Relaxed structures from a DFT study of the gas-phase abstraction Cu(P(CH3)3)Cp + O → Cu(P(CH2)(CH3)2)Cp + OH

They can include metastable forms and fragments. Learned potentials proposed many of the starting structures.

The products' complex (8 C, 1 Cu, 14 H, 1 O and 1 P atoms, triplet), relaxed in ωB97X-D3(BJ):
25
pbc="F F F"
Cu -0.171 -0.822 0.427
C 2.073 0.267 -1.819
H 2.3 0.788 -2.761
H 2.135 -0.823 -1.951
H 2.788 0.571 -1.04
P 0.386 0.619 -1.24
C -0.681 0.216 -2.594
H -0.825 -0.844 -2.815
H 0.154 -3.047 -0.385
H -1.246 0.972 -3.146
C 0.302 2.429 -1.099
H 1.001 2.763 -0.318
H -0.714 2.725 -0.8
H 0.561 2.922 -2.049
C -0.246 0.386 2.386
H 0.275 1.336 2.515
C 0.271 -0.894 2.679
H 1.264 -1.118 3.067
C -0.732 -1.851 2.338
H -0.642 -2.933 2.441
C -1.893 -1.148 1.884
H -2.831 -1.602 1.566
C -1.589 0.229 1.895
H -2.256 1.038 1.595
O 0.315 -2.182 -0.776

The reactants' complex (8 C, 1 Cu, 14 H, 1 O and 1 P atoms, triplet), relaxed in ωB97X-D3(BJ):
25
pbc="F F F"
Cu 0.852 0.701 0.185
C 0.124 -2.432 1.137
H -0.26 -3.437 0.903
H 1.209 -2.472 1.313
H -0.357 -2.06 2.053
P -0.175 -1.265 -0.217
C 0.536 -2.083 -1.67
H 0.317 -1.486 -2.567
H 1.628 -2.112 -1.539
H 0.141 -3.102 -1.8
C -1.971 -1.328 -0.488
H -2.229 -0.704 -1.356
H -2.319 -2.358 -0.664
H -2.485 -0.916 0.393
C 1.42 2.807 0.533
H 2.472 3.071 0.648
C 0.526 2.451 1.593
H 0.785 2.384 2.65
C -0.733 2.179 1.018
H -1.632 1.869 1.554
C -0.633 2.393 -0.399
H -1.444 2.271 -1.12
C 0.686 2.799 -0.693
H 1.086 3.041 -1.678
O 2.457 -0.213 0.211
